At the RPBE//r²SCAN+rVV10 level, the reaction O-H* + O-Co(C5H5)* → (O)2Co* + CpH (later ligand exchange; following O-H* + CoCp2 → O-Co(C5H5)* + CpH; the grafted Co is bonded to one O and one OH of the surface) on amorphous SiO2 with a surface OH concentration of 4.1 per nm² (surface cell area 1.45 nm²) (remark: r2SCAN+rVV10 missed its lab check on barriers; a spin crossing wasn't calculated; one patch of a glass that a learned potential made) shows an activation barrier of 1.44 eV, an energy barrier of the reverse surface reaction, from adsorbed products of 0.68 eV and an overall energy barrier including desorption (largest rise from any state to a later one) of 1.44 eV.

At the harmonic transition-state theory on optB88-vdW//rev-vdW-DF2 level, the reaction Ru(CH3NC(CH3)NCH2)(Me-amd)* → Ru(Me-amd)* + CH3NC(CH3)NCH2* on Ru/Si-terminated CsCl-type RuSi(110) (Me-amd: N,N'-dimethylacetamidinate) (remark: the same calculation in rev-vdW-DF2 missed its lab check on barriers; no saddle, and the path may rise further) shows a log₁₀ of the forward rate constant k_f (s⁻¹) at 200 °C of 3.6, a log₁₀ of the forward rate constant k_f (s⁻¹) at 300 °C of 5.1, a log₁₀ of the forward rate constant k_f (s⁻¹) at 400 °C of 6.2 and a log10 of the backward rate constant in site⁻¹ s⁻¹ at 300 °C and unit coverages of 6.6.

At the transition-state theory on r²SCAN+rVV10 level, MoOF4 adsorbed on a full inhibitor layer of aniline (bound by aniline → C6H6N* + ½ H2; 2.6 per nm²) on clean (110) facet of Mo (1.54 nm² surface unit cell) (remark: not checked against measurements; each molecule is taken to wait as the bound ion; the adsorbed precursor is ionized, so this holds only at about one per cell; with estimated vibrations) shows an Arrhenius E_a for molecular desorption at 400 °C of 1.68 eV, a base-10 logarithm of the Arrhenius A factor for non-dissociative desorption in s⁻¹ at 400 °C of 15.9, a base-10 logarithm of the rate constant for desorption of the intact molecule in s⁻¹ at 250 °C of -0.4, a base-10 logarithm of the rate constant for desorption of the intact molecule in s⁻¹ at 400 °C of 3.3 and a base-10 logarithm of the rate constant for desorption of the intact molecule in s⁻¹ at 550 °C of 5.6.

At the r²SCAN-D4//PBE0-D3(BJ) level, the gas-phase reaction CuCp + H2O → Cu(OH) + CpH (remark: not checked against measurements; the saddle lies below the separated products; the barrier from the reactants' complex may be much higher) shows a one-step barrier height in enthalpy at 298 K with respect to the free reactants of -31.1 kJ/mol.

According to HISS, a native Ga interstitial in monoclinic indium gallium zinc oxide (InGaZnO4) (space group #10) (cation-ordered structure, total magnetic moment 0 μB for q = +3 and 1 μB for q = +2, metastable configuration at q = +3) (remark: the same atoms are lower as another defect; one charge is never the lowest (negative U); from an extrapolated curve; such barriers missed their lab check, and real ones can be far lower) has an electron capture barrier E_b (classical, CCD, initial charge state q = +3) of 0.04 eV, a Marcus barrier for electron capture in charge state +3 of 0.06 eV and a hole capture barrier from Marcus theory (initial charge state +2) of 0.96 eV.

According to HSE06, the complex formed by a substitutional B dopant and a substitutional N dopant in elemental silicon (Si) (charge -1, spin 1/2, about C3v symmetry, nucleus: B with 3 Si at 2.01 Å, part of the defect and with the most spin) (remark: sensitive to the k-mesh; in a test radical the isotropic part was over 25% off the all-electron value) has an isotropic component of the boron-11 hyperfine interaction of 38.0 MHz and a ¹¹B anisotropic hyperfine constant b (A∥ = a + 2b) of 20.9 MHz.

At the rev-vdW-DF2 level, AlH2Cl/Al3Sc(111) with mixed Al/Sc termination (remark: some starts fell apart, so it may be short-lived) shows a ΔZPE of adsorption of 0.05 eV, a sum of net atomic Bader charges over the adsorbate of -0.71 e, a ΔΦ upon adsorption (1 adsorbate per 1.16 nm²) of 0.52 eV and a maximum harmonic vibrational wavenumber of the adsorbate of 1516 1/cm.

According to HSE06 on r²SCAN geometries, a Zn atom (neighbours O at 1.91, 1.98, 2.17 and 2.20 Å; nearest metal In at 2.79 Å; 2.19 Å from the defect) at an O vacancy (charge +1; the missing O was bonded to 1 In and 2 Zn; nearest metals Zn at 1.7 Å, Zn at 2.2 Å, In at 2.2 Å, Zn at 2.8 Å and In at 3.2 Å) in amorphous oxide with a metal composition of In:Ga:Zn = 1:1:2 (remark: a learned potential made the glass; it may ionize in a larger cell; this form is never the stable one in HSE06) has an atomic s spin population ρ_s in the PAW sphere of 0.008 electrons, a n_p↑ − n_p↓ within the atomic PAW sphere of 0.011 electrons and a n_d↑ − n_d↓ in the atom's PAW sphere of 0.012 electrons.